Computed values

Crystal & Symmetry & Case & Functional & Bader charge of the Au atom (defect charge +1) [e] & Bader charge of the Au atom (defect charge 0) [e] & Bader charge of the Au atom (defect charge -1) [e] & Bader charge of the Au atom (defect charge -2) [e] & Bader charge of the Au atom (defect charge -3) [e] \\
\hline
HfSiO4 & I41/amd & Au on Si's site & DFT-r2SCAN & 1.51 & 1.34 & 1.14 & 0.86 & 0.44 \\